Calculated properties

With harmonic transition-state theory on r2SCAN+rVV10//rev-vdW-DF2, we obtain for the elementary step cyclo[CH(O)CH2CH2CHCHCH2CH2CH]* → cyclo[CCH(O)CH2CH2CHCHCH2CH2]* + H* on the Rh(100) surface (remark: the same calculation in rev-vdW-DF2 missed its lab check on barriers) a lg(k_fwd/s⁻¹) at 200 °C of 13.0, a lg(k_fwd/s⁻¹) at 300 °C of 13.1, a lg(k_fwd/s⁻¹) at 400 °C of 13.1 and a log10 of the reverse rate constant in s⁻¹ at 300 °C, per site at unit coverages of 5.8.
Calculations on Si2H6* → SiH3SiH2* + H* on the Si-terminated tetragonal WSi2(112) surface with 4.0 N(CH3)2/nm² preadsorbed (slab cell with a surface area of 1.24 nm²) with harmonic transition-state theory on optB88-vdW//rev-vdW-DF2 (remark: the same calculation in rev-vdW-DF2 missed its lab check on clean surfaces' barriers) yield a lg(k_fwd/s⁻¹) at 200 °C of 4.1, a lg(k_fwd/s⁻¹) at 300 °C of 5.4, a lg(k_fwd/s⁻¹) at 400 °C of 6.3, a log10 of the reverse rate constant in s⁻¹ at 300 °C, per site at unit coverages of 1.0 and a log10(sr) at 300 °C, with sr the reactive sticking coefficient without blocking by the layer of -6.2.
With r2SCAN with HSE06 band edges, we obtain for an interstitial cobalt atom in cubic Dy2O3 (remark: a lower state may be missing; less sure for a partly filled d or f shell; the host's gap may be too narrow) an E(3+/2+) - E_VBM of 1.22 eV, an E_CBM - E(3+/2+) of 4.23 eV, an E(2+/+) - E_VBM of 2.53 eV, an E_CBM - E(2+/+) of 2.92 eV, an E(+/−) - E_VBM of 4.64 eV and an E_CBM - E(+/−) of 0.81 eV.
Calculations on the Rh monomer at an A step (square microfacet) on Ag(111) with transition-state theory on r2SCAN+rVV10 (remark: this method missed its lab check on barriers; the adatom is metastable, as it's lower once it enters or rearranges the surface; only a scale, as the barrier is under 3 kT) yield a hop frequency per pathway on the terrace at 100 °C of 9.8e+10 s⁻¹, a hop frequency per pathway on the terrace at 250 °C of 2.1e+11 s⁻¹ and a hop frequency per pathway on the terrace at 400 °C of 3.1e+11 s⁻¹.
With rev-vdW-DF2, we obtain for the band of the antisymmetric Hf-Cl stretch of Cl bonded to Hf (one mode per cell) at the reacting site before the step O-HfCl3* + H2Se → O-HfCl2(SeH)* + HCl (earlier: HfCl4 binds at O-H and loses Cl as HCl) on low-cristobalite SiO2(101) (single-silanol coverage: 4.9 nm⁻²) (1.6 nm² per periodic cell) (remark: not checked against measurements; less sure, as it couples to atoms that were held) an out-of-plane IR intensity per cell of 4.5 km/mol.
With optB88-vdW//rev-vdW-DF2, we obtain for the decomposition of SiHCl3* to SiHCl2* + Cl* over silicon-terminated tetragonal MoSi2(112) with preadsorbed bromine (6.5 atoms/nm²) (slab cell with a surface area of 1.24 nm²) (remark: the same calculation in rev-vdW-DF2 missed its lab check on clean surfaces' barriers; the surface itself rearranges; the layer rearranges into a higher form than its reference, and a lower one may exist; the layer has a lower arrangement that the search missed; the barrier may be too high, as the path starts above the reactants' lowest state; counts from the reactant's rearranged layer; the top may be too high, as its layer is in a higher form than the reactant's) a reverse barrier referenced to the products adsorbed separately of 2.05 eV.
With ωB97M-V/SMD//B3LYP-D4 with no outer waters, we obtain for [Mg(C2H4NO2)(OH)(H2O)3] in water (octahedral, singlet, ligand bound by 1 amine N and 1 carboxyl O; ligand, in any protonation state: glycinate) an IAO partial charge of Mg of 1.64 e, a total IAO charge on the glycinate ligand of -0.87 e, a ⟨q_IAO⟩ of the H₂O ligands of 0.02 e, a q_IAO(OH ligand) of -0.84 e and a q_IAO(most positive H) of 0.430 e.
Calculations on a Zr atom (in C6H18N3Zr; bonded to 3 N, and to 3 N of the surface) of the adsorbed product of the step N-H* + Zr(NMe2)4 → N-Zr(NMe2)3* + HNMe2 on TiN(111) slab capped by a complete layer of NH in place of the next N plane (coverage = 1.08/nm2) with PBEsol ΔSCF on r2SCAN+rVV10 geometries (remark: its lab check passed, but had no case like this; an idealized termination; its calibration, in a metal, may not carry over; the product may have lower forms; less sure for a transition metal in a compound) yield a BE(Zr 3d5/2) relative to the Fermi edge with single-line experimental calibration of 180.33 eV.
With LDA on r2SCAN+rVV10 geometries, we obtain for a free-standing (110) film of 4 cation layers cut from α-PbO2-type (Pbcn) GeO2 (indexed on a 4.3 × 5.3 × 4.8 Å cell, with 2 HF taken up on each face per 33 Å² cell) (remark: not checked against measurements; sensitive to the arrangement of H) a magnitude of the vacuum-level step across the film of 0.00 eV.
With HSE06 (relaxed in HSE06) + transition-state theory with r2SCAN prefactors, we obtain for interstitial oxygen in amorphous indium zinc oxide (In:Zn = 1:3) (site-averaged value) (remark: a learned potential made the glass; not checked against measurements; it may sooner change its charge at most sites; a lower hop is often missed) a log10(rate/s⁻¹) of O-O bond migration to a new O pair, lowest barrier, q = 0, T = 100 °C of -6.0, a log10(rate/s⁻¹) of O-O bond migration to a new O pair, lowest barrier, q = 0, T = 250 °C of -0.5 and a log10(rate/s⁻¹) of O-O bond migration to a new O pair, lowest barrier, q = 0, T = 400 °C of 2.6.
With DLPNO-CCSD(T)/CBS//B3LYP-D4 plus ωB97M-V/SMD solvation, we obtain for the cleavage of the silicon–chlorine bond by aqueous F⁻ on a halogen-etched silicon surface modeled as a Si(SiH3)3–Cl cluster (3 additional explicit water molecules, 1 M etchant, associative mechanism) (remark: this method missed its lab check; no saddle was found, so a constrained structure stands in for it) a ΔG of TS2 vs. separated reactants (Si–Cl cleavage, 25 °C) of -15.5 kJ mol⁻¹.
Calculations on CH4 adsorbed on GaN(0001), with H on three in four of the top Ga atoms (coverage 0.95 per nm², intact) with rev-vdW-DF2//r2SCAN+rVV10 (remark: not checked against measurements; the slab has an unscreened polarization field) yield an adsorption energy, defined as E(adsorbate/surface) − E(surface) − E(free adsorbate) of -0.25 eV.
Calculations on an ordered monolayer of the carboxylic acid C13H10O2 (R-COOH → RCOO* + ½ H2, R = biphenyl-4-yl) on clean Ta(110) (molecules packed at 4.35 per nm², 2 to a cell) with r2SCAN+rVV10 on rev-vdW-DF2 geometries (remark: this kind of calculation missed its lab check; such changes were mostly too negative; a carboxylate has bent over, and binds through its carbon too) yield a WF shift vs. uncoated substrate of -1.35 eV.
Calculations on an O atom (bonded to 2 Ga and 1 Zn; 3.56 Å from the defect) at an O vacancy holding one H (charge +1; as H on metal; the missing O was bonded to 1 Ga and 3 Zn; nearest metals Zn at 1.9 Å, Zn at 1.9 Å, Ga at 2.4 Å, Zn at 3.0 Å and Ga at 3.4 Å) in amorphous In-Ga-Zn oxide (In:Ga:Zn = 1:3:2) with LAK on r2SCAN geometries (remark: such values missed their lab check; a learned potential made the glass) yield an electric quadrupole coupling constant C_Q of the O-17 nucleus of -4.08 MHz.
Calculations on an O atom (bonded to 2 In, 1 Ga and 1 Zn; 3.93 Å from the defect) at an O vacancy holding one H (charge +1; as H on metal; the missing O was bonded to 1 In, 1 Ga and 2 Zn; nearest metals In at 2.0 Å, Zn at 2.1 Å, Zn at 2.3 Å, Ga at 2.5 Å and In at 3.6 Å) in amorphous In-Ga-Zn oxide (In:Ga:Zn = 3:2:1) with LAK on r2SCAN geometries (remark: such values missed their lab check; a learned potential made the glass; includes a lasting rearrangement of the glass) yield an electric quadrupole coupling constant C_Q of the O-17 nucleus of -2.57 MHz.
Calculations on Mo((CH3)3CN)2Cl2 adsorbed on Mo(110) precovered with 6.8 Cl per nm² (slab cell with a surface area of 1.75 nm²) with RPBE//rev-vdW-DF2 (remark: the same calculation in rev-vdW-DF2 missed its lab check on clean surfaces; a ligand has nearly left the adsorbed molecule) yield an energy of adsorption (negative = exothermic) of 1.76 eV.
Calculations on the reaction Ir(CH2CHCHCH2)(Cp)* → Ir(cyclo[CCHCHCHCH])(CH2CHCHCH2)* + H* on Ir(211) precovered with 7.7 NH per nm² (slab cell with a surface area of 1.82 nm²) with harmonic transition-state theory on rev-vdW-DF2 (remark: this method missed its lab check on clean surfaces' barriers; may be too fast, as any rise to the separated fragments isn't counted) yield a lg(k_fwd/s⁻¹) at 200 °C of 2.1, a lg(k_fwd/s⁻¹) at 300 °C of 4.0 and a lg(k_fwd/s⁻¹) at 400 °C of 5.3.
With GGA-PBEsol, we obtain for Zn and Ti co-doped wurtzite AlN (16.7% and 16.7% of cation sites, respectively) ((0001) epitaxial film, biaxial strain of +2%, alloy modelled by one Al32Zn8Ti8N48 SQS, spatially uniform P reversal passing through hexagonal BN-like layers) (remark: not checked against measurements) an energy barrier to polarisation reversal, ΔEb of 169.2 meV per formula unit, a ΔE(reversed − initial), same dopant site occupancy of -2.5 meV per formula unit and a spontaneous polarization Ps (half the switched charge along c) of 117.2 μC/cm².
With GGA-PBEsol, we obtain for a superlattice of alternating (111) layers of perovskite SrTiO3 and BaZrO3 (alternating 1 and 1 cation layers, zero stress, P1, pseudocubic a ≤ b ≤ c, monodomain at 0 K, clamped) (remark: the same calculation in r2SCAN+rVV10 missed its lab check; a very soft mode makes the permittivity uncertain normal to the layers; its symmetry isn't settled; omits the quantum motion that keeps real SrTiO3 non-polar) an average static dielectric constant of 172, an out-of-plane εs of 160, a static relative permittivity along the a axis of 179, a static permittivity εb of 246 and a c-axis static κ of 89.8.
With ωB97X-D3(BJ), we obtain for the bimolecular gas-phase addition step HF + RuO4 → RuO3(OH)F a net charge on the Ru atom in reactant 1 by Hirshfeld partitioning of 1.07 e, a H–F bond length (reacting bond, second reactant) of 0.93 angstrom and a H-F Mayer BO (reacting bond, reactant 2) of 0.97.
With GGA-PBEsol, we obtain for barium and niobium co-doped tetragonal-phase Hf0.5Zr0.5O2 (P42/nmc), at 6.25% and 12.5% of cation sites, respectively (σ = 0, single SQS configuration, Hf13Zr13Nb4Ba2O64) (remark: not checked against measurements; the tetragonal cell is distorted, and is tetragonal only on average) a shortest edge length of the pseudo-cubic unit cell of 5.117 angstrom, an intermediate axis length of the pseudocubic unit cell of 5.118 angstrom and a longest pseudocubic lattice constant of 5.296 angstrom.
With r2SCAN meta-GGA, we obtain for an interstitial rhodium atom in GaAs (ground-state structure at each charge state q) an E(0/−) - E_VBM of 0.73 eV, a pressure coefficient of the (0/-1) transition level relative to the valence band maximum of 7 meV/GPa and a d[EC − ε(0/-1)]/dP of 104 meV/GPa.
Calculations on an O atom (bonded to 3 Ga; 3.00 Å from the defect) at interstitial H (charge +1; as a hydroxyl; nearest metals Ga at 2.4 Å, Ga at 2.5 Å, Ga at 2.6 Å, Ga at 3.0 Å and Ga at 3.4 Å) in amorphous In-Ga oxide (In:Ga = 1:5) with r2SCAN meta-GGA (remark: such values missed their lab check; a learned potential made the glass) yield an electric quadrupole coupling constant C_Q of the O-17 nucleus of 4.10 MHz and a ηQ of 0.63.
With r2SCAN with semicore states, we obtain for an O atom (bonded to 1 In and 2 Ga at 1.83 to 2.25 Å) in amorphous In-Ga-Zn-O (In:Ga:Zn = 1:4:1) (quenched, defect-free, sample ID 4) (remark: such values missed their lab check; a learned potential made the glass) an electric quadrupole coupling constant C_Q of the O-17 nucleus of 4.06 MHz.